Computed values

| compound | space group | case | functional | remark | result |
|---|---|---|---|---|---|
| YSc2In2N5 | Immm, #71 | - | rev-vdW-DF2 | - | electron band mass 0.32 m0 |
| chalcopyrite copper indium selenide | I-42d, #122 | ε_biax = +2.4% in the (100) plane, all other strains zero | GGA-PBEsol | - | mean NN distance 2.494 Å; shortest Cu–neighbor distance in the first coordination shell 2.441 Å; distance from copper to the furthest atom in its first coordination sphere 2.442 Å |
| Ba2HfTe4 | I4/mmm, #139 | biaxially strained by +2.4% in the (001) plane | GGA-PBE | doubtful | DOS near E_F (about ±0.2 eV) 0.100 states/eV per atom |
| Cd2ZnSeTe2 | Imm2, #44 | biaxially strained by +3% in the (100) plane | HSE06@PBE | - | calculated E_g (direct) 0.922 eV |
| BaSrZrSnO6 | F-43m | +0.8% biaxial strain in the (001) plane | GGA-PBE | - | calculated E_g (direct) 4.284 eV |
| Zn2Ta2O7 | C2/m | - | GGA-PBE | - | calculated VBM–CBM gap 3.44 eV |
| MgZnIn4O8 | F-43m, #216 | - | GGA-PBE | - | lowest optical-branch frequency at the BZ center (negative for an imaginary mode) 79.44 cm^-1; average electronic part of the relative permittivity 4.409; orientationally averaged refractive index in the long-wavelength limit 2.100; n_e − n_o 0.000 |
| Al2AsSb | P3m1, #156 | - | r²SCAN | - | hole effective mass (harmonic mean over directions) 0.286 m0 |